First-principles data

tetragonal Al2GeTe [I-42d] was studied in derived from AMSET without the carriers' screening of phonons (r2SCAN's bands fitted to HSE06's, with spin-orbit coupling), and from the phonons' Boltzmann equation (r2SCAN+rVV10), where its peak figure of merit with electrons at 600 K for the lattice scaled from 300 K equals 0.152.

Within derived from AMSET without the carriers' screening of phonons (r2SCAN's bands fitted to HSE06's, with spin-orbit coupling), and from the phonons' Boltzmann equation (r2SCAN+U), Ca2Ni3O8 [C2/m] is found to have a peak figure of merit with electrons at 600 K for the lattice scaled from 300 K of 0.0435.

tetragonal AlInCu2Se4 [I-4] was studied in derived from AMSET without the carriers' screening of phonons (r2SCAN's bands fitted to HSE06's, with spin-orbit coupling), and from the phonons' Boltzmann equation (r2SCAN+rVV10), where its peak figure of merit with electrons at 600 K for the lattice scaled from 300 K equals 0.153.

Within derived from AMSET without the carriers' screening of phonons (r2SCAN's bands fitted to HSE06's, with spin-orbit coupling), and from the phonons' Boltzmann equation (r2SCAN), tetragonal Cd5Te4S [I-4] (temperature: 300) is found to have a peak figure of merit with electrons at 600 K for the lattice scaled from 300 K of 0.128.

Within derived from AMSET without the carriers' screening of phonons (r2SCAN's bands fitted to HSE06's, with spin-orbit coupling), and from the phonons' Boltzmann equation (r2SCAN+rVV10), orthorhombic BaP4Te2 [Pnma] is found to have a peak figure of merit with electrons at 600 K for the lattice scaled from 300 K of 0.187.

Within derived from AMSET without the carriers' screening of phonons (r2SCAN's bands fitted to HSE06's, with spin-orbit coupling), and from the phonons' Boltzmann equation (r2SCAN+rVV10), orthorhombic RhLaSe3 [Pnma] is found to have a peak figure of merit with electrons at 600 K for the lattice scaled from 300 K of 0.689.

Within derived from AMSET without the carriers' screening of phonons (r2SCAN's bands fitted to HSE06's, with spin-orbit coupling), and from the phonons' Boltzmann equation (r2SCAN), tetragonal CdCuAgSiSe4 [I-4] is found to have a peak figure of merit with electrons at 600 K for the lattice scaled from 300 K of 0.428.

orthorhombic GaBeCuSe3 [C222_1] (temperature: 600, bands: hse06, carriers: electrons, doping: 19) was studied in derived from AMSET without the carriers' screening of phonons (r2SCAN's bands fitted to HSE06's, with spin-orbit coupling), and from the phonons' Boltzmann equation (r2SCAN), where its peak figure of merit with electrons at 600 K for the lattice scaled from 300 K equals 0.069.